Computed values

r2SCAN+SOC run on FeB-type zirconium monogermanide, (0 0 1) surface plane, 10.7 Å film (remark: doubtful: it includes the strain energy of another functional's geometry) finished: surface energy per unit area = 1.39 J/m²
r2SCAN+rVV10 run on Zr2Ge (I4/mmm), (1 0 0) surface plane, 7.8 Å film finished: surface energy per unit area = 2.11 J/m²
GGA-PBEsol run on ordered Ga0.8Al0.2P0.2Sb0.8 (R3m), (11-20) surface plane, 8.5 Å film finished: surface energy per unit area = 0.53 J/m²
SevenNet-0+D3(BJ) (machine-learned potential) run on LaO2 (Immm), (1 0 0) surface plane, 11.1 Å film finished: surface energy per unit area = 1.16 J/m²